Simulation summary

- clean AlSb(110) surface, reaction In(CH3)3(g) → In(CH3)2* + CH3* (dissociative adsorption; In(CH3)2 goes to the Sb atom and CH3 to the Al atom) at two bonded surface atoms (bare Al and bare Sb), lateral cell area of 1.61 nm²: r2SCAN+rVV10 d(In-Sb) of the new bond, product 2.82 Å, d(C-Al) of the new bond, product 1.96 Å